Simulation summary

Within a mean-field microkinetic model on r2SCAN+rVV10//rev-vdW-DF2 (worse than guessing on published processes), thermal ALD of iridium from (1,3-butadiene)(cyclopentadienyl)iridium and N<sub>2</sub>H<sub>4</sub> on Ir(111) (doses: 10 Pa for 2 s then 100 Pa for 10 s, with 5 s purges) (remark: this model missed its lab check; the model has no sink for the precursor's carbon, so any that stays limits growth; no growth of Ir, with solid C favoured; that may be false, as this functional puts deposition too far uphill) is found to have a net Ir GPC at 100 °C of 0.00 atoms/nm² and a net Ir GPC at 200 °C of 0.0052 atoms/nm².